First-principles data

crystal  space group  method  result
Br5FrIn4  C2/m  r2SCAN+rVV10  nearest-neighbour In–Br distance 3.11 angstrom; nearest-neighbour Fr–Br distance 3.62 angstrom
F2NpO6P2  C2/m  r2SCAN+rVV10  nearest-neighbour P–O distance 1.51 angstrom; nearest-neighbour P–F distance 1.55 angstrom; nearest-neighbour Np–O distance 2.23 angstrom